With vdW-DF3-opt2, we obtain for hexagonal Rn (P6$_3$/mmc) an atomic volume of 62.5 Å³/atom.
Calculations on rhombohedral Sc$_4$CdCu$_2$Zn (R$\bar{3}$m) (+1.5% (0001) biaxial strain) with r²SCAN yield an atomic volume of 19.0 Å³/atom.
Calculations on monoclinic CuAgSbO$_3$ (Pc) with r²SCAN+D3(BJ) yield a theoretical bandgap energy of 1.44 eV.
Calculations on Ba2BiBr (R-3m) with r²SCAN yield a formation energy per atom of -1.76 eV atom⁻¹.